Q: What does PBE+D3(BJ) give for In2Ga2SSe3 (P3m1) (+1.5% uniaxial strain along [1-100])?
A: The a-axis lattice constant is 3.892 angstrom, the cell parameter along the c axis is 16.10 angstrom, the mass density is 5.064 g/cm^3, the mean nearest-neighbor separation is 2.544 angstrom, the shortest In–neighbor distance in the first coordination shell is 2.621 angstrom and the largest In–ligand distance in the first coordination shell is 2.627 angstrom.

Q: What does GGA-PBE give for Ge3Si3N8 (Imm2) (-1.5% uniaxial strain along [100])?
A: The a-axis lattice constant is 5.599 angstrom, the unit-cell parameter b is 5.700 angstrom, the cell parameter along the c axis is 8.101 angstrom, the mass density is 5.320 g/cm^3, the mean nearest-neighbor separation is 1.865 angstrom and the shortest Ge–neighbor distance in the first coordination shell is 1.860 angstrom.